| Formula | Symmetry | System | Method | Remark | Result |
|---|---|---|---|---|---|
| Ge-I | - | vacancy–Sb complex (V_{Ge}–Sb_{Ge}), total magnetic moment 1 μB for q = -2 and 0 μB for q = -3 | DD-r²SCAN | less sure for a partly filled level; depends on the cell's size | ε(3-/2-) − E_v 0.54 eV; E_c − ε(3-/2-) 0.16 eV |
| wurtzite AlN | - | C-for-N substitution, total magnetic moment 1 μB for q = 0 and 0 μB for q = -1 | DD-r²SCAN | this level is far from its measurements | ε(1-/0) − E_v 2.23 eV; E_c − ε(1-/0) 4.42 eV |
| tetragonal perovskite BaO3Ti | - | Co-for-Ti substitution | r²SCAN with HSE06 band edges | the perfect host is probably unstable at 0 K; less sure for a partly filled d or f shell; a charge may not be stable; the carriers may be the host's own; the host's gap is unsure; this method missed its lab check | ε(2+/3+) − E_v 0.27 eV; E_c − ε(2+/3+) 3.04 eV |
| monoclinic Ga2O3 | - | Pt-for-Ga substitution, Ga site in a shell of 6 O, mean radius 2.00 Å, charge states +1 and 0 with net moments of 0 μB and 1 μB respectively | DFT-HSE06 | - | ε(0/1+) − E_v 3.54 eV; E_c − ε(0/1+) 0.67 eV |
| α-Al2O3 | R-3c | Hf on Al's site | DFT-HSE06 | spin-orbit coupling matters here, and is left out; less sure for a partly filled d or f shell; a charge may not be stable; the host's gap may be too narrow; this method missed its lab check | ε(3-/1-) − E_v 7.93 eV; E_c − ε(3-/1-) 0.18 eV |
| adsorbed S atom on suspended monolayer SnS with the puckered, black-phosphorus-like structure | - | - | r²SCAN+rVV10 + spin-orbit coupling | such values missed their lab check | ε(2-/0) − E_v 1.52 eV; E_c − ε(2-/0) 0.26 eV; ε(0/-2) − E_vac -3.44 eV |
| argutite (GeO2) | - | Cr interstitial defect | DFT-HSE06 | a lower state may be missing; less sure for a partly filled d or f shell; the host's gap may be too narrow; this method missed its lab check | ε(2+/3+) − E_v 3.09 eV; E_c − ε(2+/3+) 0.71 eV |
| zinc-blende ZnSe | F-43m | interstitial H next to interstitial H, in its lowest form at each charge | DD-r²SCAN | the pair may not be bound; not checked against measurements | ε(0/2+) − E_v 0.29 eV; rate of change with pressure of E_T − E_V for the (+2/0) level -80 meV/GPa; d[E_C − ε(+2/0)]/dP 150 meV/GPa |
| an extra Mo atom in amorphous Zn2SiO4 | - | mean over cells' lowest sites | HSE06 on r²SCAN geometries | not checked against measurements; a learned potential made the glass; charge or spin leaves the guest in some cells; an electronic state is unsure | ε(0/1+) − E_v 3.73 eV |
| zinc-blende SiGe | F-43m | vacancy of Si next to a vacancy of Si, an ordered alloy, net spin 1 μB at charge +1 and 0 μB at charge 0 | HISS | the same atoms are lower as another defect; it has rearranged away from the named sites; the spin is unsure; may be a broken-symmetry spin state; this method missed its lab check | ε(0/1+) − E_v 0.21 eV; E_c − ε(0/1+) 1.14 eV |
| 3C-CSi | F-43m | Y-for-C substitution | DD-RSH-CAM | a charge may not be stable; this method missed its lab check | ε(1+/2+) − E_v 1.76 eV; E_c − ε(1+/2+) 0.68 eV; ε(0/1+) − E_v 1.92 eV; E_c − ε(0/1+) 0.52 eV |
| MgO | Fm-3m | Co on Mg's site, in its lowest form at each charge | DFT-r2SCAN | a doubtful electronic state; not checked against measurements | ε(1-/0) − E_v 4.08 eV; rate of change with pressure of E_T − E_V for the (0/-1) level 17 meV/GPa; d[E_C − ε(0/-1)]/dP 45 meV/GPa |